First-principles data

Q: What does r2SCAN + SOC give for CsAgAu2Se2 (C2/m)?
A: The valence spin splitting is 0.00 meV, the valence spin splitting coefficient α is 0.00 eV Å, the conduction spin splitting is 0.00 meV and the conduction spin splitting coefficient α is 0.00 eV Å.

Task: estimate the r2SCAN + SOC result for Cd1 I1 In1 O6 (P-31c).
Answer: valence spin splitting 0.00 meV, valence spin splitting coefficient α 0.00 eV Å, conduction spin splitting 0.00 meV and conduction spin splitting coefficient α 0.00 eV Å

Q: What does r2SCAN + SOC give for La3 Mg2 O14 Sb3 (R-3m)?
A: The valence spin splitting is 0.00 meV, the valence spin splitting coefficient α is 0.00 eV Å, the conduction spin splitting is 0.00 meV and the conduction spin splitting coefficient α is 0.00 eV Å.

Q: What does r2SCAN + SOC give for Br8 K1 Na2 Nb1 (P-1)?
A: The valence spin splitting is 0.00 meV, the valence spin splitting coefficient α is 0.00 eV Å, the conduction spin splitting is 0.00 meV and the conduction spin splitting coefficient α is 0.00 eV Å.

Task: estimate the r2SCAN + SOC result for C14H13N3O2S (P-1).
Answer: valence spin splitting 0.00 meV, valence spin splitting coefficient α 0.00 eV Å, conduction spin splitting 0.00 meV and conduction spin splitting coefficient α 0.00 eV Å

Task: estimate the r2SCAN + SOC result for Li1 P1 Se2 (Cc).
Answer: valence spin splitting 27 meV and conduction spin splitting 16 meV

Task: estimate the r2SCAN + SOC result for uranophane (CaU2Si2O10(OH)2·5H2O) (P2_1).
Answer: valence spin splitting 0.00 meV and conduction spin splitting 1 meV

Task: estimate the r2SCAN + SOC result for TeOF2 (P21).
Answer: valence spin splitting 6 meV, valence spin splitting coefficient α 0.07 eV Å, conduction spin splitting 90 meV and conduction spin splitting coefficient α 0.38 eV Å

Task: estimate the r2SCAN + SOC result for K2 Sb1 Sc1 Te4 (P2/m).
Answer: valence spin splitting 0.00 meV, valence spin splitting coefficient α 0.00 eV Å, conduction spin splitting 0.00 meV and conduction spin splitting coefficient α 0.00 eV Å

Task: estimate the r2SCAN + SOC result for Ga1 K1 O4 Si1 (P31c).
Answer: valence spin splitting 0.00 meV and conduction spin splitting 0.00 meV

Task: estimate the r2SCAN + SOC result for I6 K2 O18 Ti1 (R-3).
Answer: valence spin splitting 0.00 meV, valence spin splitting coefficient α 0.00 eV Å, conduction spin splitting 0.00 meV and conduction spin splitting coefficient α 0.00 eV Å

Q: What does r2SCAN + SOC give for H8 La2 Sr1 (Immm)?
A: The valence spin splitting is 0.00 meV, the valence spin splitting coefficient α is 0.00 eV Å, the conduction spin splitting is 0.00 meV and the conduction spin splitting coefficient α is 0.00 eV Å.

Q: What does r2SCAN + SOC give for palladium monoselenide (PdSe) (P4_2/mbc)?
A: The valence spin splitting is 0.00 meV, the valence spin splitting coefficient α is 0.00 eV Å, the conduction spin splitting is 0.00 meV and the conduction spin splitting coefficient α is 0.00 eV Å.

Task: estimate the r2SCAN + SOC result for Ca2 Hf1 Se4 (Pbam).
Answer: valence spin splitting 0.00 meV, valence spin splitting coefficient α 0.00 eV Å, conduction spin splitting 0.00 meV and conduction spin splitting coefficient α 0.00 eV Å

Q: What does r2SCAN + SOC give for Ba2 Be1 P2 (Ibam)?
A: The valence spin splitting is 0.00 meV, the valence spin splitting coefficient α is 0.00 eV Å, the conduction spin splitting is 0.00 meV and the conduction spin splitting coefficient α is 0.00 eV Å.

Q: What does r2SCAN + SOC give for C4H14F2N2O10P2U2 (P-1)?
A: The valence spin splitting is 0.00 meV, the valence spin splitting coefficient α is 0.00 eV Å, the conduction spin splitting is 0.00 meV and the conduction spin splitting coefficient α is 0.00 eV Å.

Q: What does r2SCAN + SOC give for C11H9AgCl4N2O2 (P2_1)?
A: The valence spin splitting is 0.00 meV and the conduction spin splitting is 0.00 meV.

Task: estimate the r2SCAN + SOC result for Ta2O3(SeO3)2 (P21/c).
Answer: valence spin splitting 0.00 meV, valence spin splitting coefficient α 0.00 eV Å, conduction spin splitting 0.00 meV and conduction spin splitting coefficient α 0.00 eV Å

Q: What does r2SCAN + SOC give for As2 Ge1 Rb2 Se6 (P-3)?
A: The valence spin splitting is 0.00 meV, the valence spin splitting coefficient α is 0.00 eV Å, the conduction spin splitting is 0.00 meV and the conduction spin splitting coefficient α is 0.00 eV Å.

Q: What does r2SCAN + SOC give for Cd1 F3 H1 (P2_1/c)?
A: The valence spin splitting is 0.00 meV, the valence spin splitting coefficient α is 0.00 eV Å, the conduction spin splitting is 0.00 meV and the conduction spin splitting coefficient α is 0.00 eV Å.

Q: What does r2SCAN + SOC give for C9H18O5 (P2_1)?
A: The valence spin splitting is 0.00 meV and the conduction spin splitting is 0.00 meV.

Q: What does r2SCAN + SOC give for Rb2CuHCl6 (I4/mmm)?
A: The valence spin splitting is 0.00 meV, the valence spin splitting coefficient α is 0.00 eV Å, the conduction spin splitting is 0.00 meV and the conduction spin splitting coefficient α is 0.00 eV Å.

Task: estimate the r2SCAN + SOC result for magnesium formate dihydrate (C2H6MgO6) (P2_1/c).
Answer: valence spin splitting 0.00 meV, valence spin splitting coefficient α 0.00 eV Å, conduction spin splitting 0.00 meV and conduction spin splitting coefficient α 0.00 eV Å

Q: What does r2SCAN + SOC give for H1 In1 Se2 (Pc)?
A: The valence spin splitting is 5 meV, the valence spin splitting coefficient α is 0.17 eV Å, the conduction spin splitting is 6 meV and the conduction spin splitting coefficient α is 0.35 eV Å.